r²SCAN predicts that In4Ag4Sr3(121) (#71) (outermost layer In, subsurface Ag) has a directionally averaged tensile surface stress of 0.6 N/m.
r²SCAN predicts that PtBaGe(110) (#198) (outermost layer Ba, subsurface PtBaGe) has a directionally averaged tensile surface stress of 0.3 N/m.
r2SCAN+rVV10 predicts that SeS(010) (#70) (outermost layer S, subsurface 2 Se) has a directionally averaged tensile surface stress of 0.0 N/m.
r²SCAN predicts that Y3Si(001) (#62) (outermost layer Si, subsurface Y) has a directionally averaged tensile surface stress of -0.7 N/m.
r²SCAN predicts that Al4Ti2Zr(101) (#139) (outermost layer 2 Al, subsurface Ti) has a directionally averaged tensile surface stress of 1.2 N/m.
r2SCAN+rVV10 gives rhombohedral CsGeBr3(11-20) (outermost layer Br, subsurface CsGeBr) a directionally averaged tensile surface stress of 0.1 N/m.
r²SCAN gives PdNiTe(001) (#62) (outermost layer Te, subsurface Pd) a directionally averaged tensile surface stress of 0.0 N/m.
r²SCAN gives PdNi8(100) (#139) (outermost layer 3 Ni, subsurface Ni2Pd) a directionally averaged tensile surface stress of 0.5 N/m.
r²SCAN gives Ga4Co(100) (#229) (outermost layer half a layer of Co, subsurface 4 Ga) a directionally averaged tensile surface stress of 0.3 N/m.
r²SCAN predicts that K3NpO4(OH)2·2H2O(010) (#14) (outermost layer H, subsurface KO) has a directionally averaged tensile surface stress of 0.3 N/m.
r²SCAN predicts that SnAg3P7(010) (#11) (outermost layer half a layer of AgSnP, subsurface Ag) has a directionally averaged tensile surface stress of 0.1 N/m.
r2SCAN+rVV10 predicts that B8 MgTe(10-10) (outermost layer Te, subsurface 2 Mg) has a directionally averaged tensile surface stress of 0.7 N/m.
r²SCAN predicts that the (001) surface of YMoC2 (Pnma) (ending in C over Mo) has a directionally averaged tensile surface stress of -2.3 N/m.
r²SCAN predicts that the (010) surface of La5Ni6In11 (Cmmm) (ending in 3 In over In) has a directionally averaged tensile surface stress of 1.5 N/m.
r2SCAN+rVV10 predicts that C24H20BNa(100) (#121) (outermost layer 2 H, subsurface 2 H, 2 C, 2 H, 2 C, 2 C and 2 C) has a directionally averaged tensile surface stress of 0.0 N/m.
r²SCAN predicts that the (101) surface of Mn8N (I4/mmm) (ending in half a plane of N over 3 Mn) has a directionally averaged tensile surface stress of 0.8 N/m.
r²SCAN predicts that NiAs-type PdSb(10-11) (outermost layer half a layer of Pd, subsurface Sb) has a directionally averaged tensile surface stress of 0.1 N/m.
r²SCAN gives the (001) surface of BaPt(PO4)2 (C2/m) (ending in half a plane of Ba over O) a directionally averaged tensile surface stress of -0.4 N/m.
r2SCAN+rVV10 predicts that SnCd2As4(001) (#62) (outermost layer 2 As, subsurface 2 Cd) has a directionally averaged tensile surface stress of 0.4 N/m.
r²SCAN gives Ni4LaSi(010) (#65) (outermost layer half a layer of LaSi, subsurface Ni) a directionally averaged tensile surface stress of 2.1 N/m.
r²SCAN gives SnAu3P7(001) (#11) (outermost layer 3 Au, subsurface 3 P) a directionally averaged tensile surface stress of -0.4 N/m.
r2SCAN+U gives Mo3Fe2AgO12(001) (#2) (outermost layer 2 O, subsurface O and FeO) a directionally averaged tensile surface stress of 0.8 N/m.
r²SCAN gives the (101) surface of Y5Al2Sb (I4/mcm) (ending in half a plane of Y over Y and Al) a directionally averaged tensile surface stress of 0.7 N/m.
r²SCAN predicts that the (100) surface of Ga4As3N (P-43m) (ending in half a plane of As over 2 Ga) has a directionally averaged tensile surface stress of 1.1 N/m.
r²SCAN gives Ga3ZnLa4(114) (#139) (outermost layer Ga3ZnLa4, subsurface Ga3ZnLa4) a directionally averaged tensile surface stress of 1.3 N/m.
r2SCAN+rVV10 gives the (10-13) surface of 1T-VSe2 (P-3m1) (ending in Se over Se, V and Se) a directionally averaged tensile surface stress of 0.4 N/m.
r²SCAN predicts that GaCd2AgS4(101) (#121) (outermost layer half a layer of Ag, subsurface S) has a directionally averaged tensile surface stress of -0.2 N/m.
r²SCAN gives RhB(0001) (#194) (outermost layer half a layer of Rh, subsurface B) a directionally averaged tensile surface stress of 3.4 N/m.
r²SCAN predicts that the (01-12) surface of LaIr3 (R-3m) (ending in 3 Ir over La) has a directionally averaged tensile surface stress of 3.1 N/m.
r2SCAN+rVV10 gives Nb2Rb3Br9(0001) (#194) (outermost layer Rb, subsurface 3 Br) a directionally averaged tensile surface stress of 0.1 N/m.
r²SCAN predicts that the (001) surface of Sr3Al2O6 (I4/mmm) (ending in O over Sr) has a directionally averaged tensile surface stress of 1.7 N/m.
r²SCAN predicts that AlYS3(121) (#62) (outermost layer S (out of 3 S), subsurface 2 S (out of 3 S) and S) has a directionally averaged tensile surface stress of 0.8 N/m.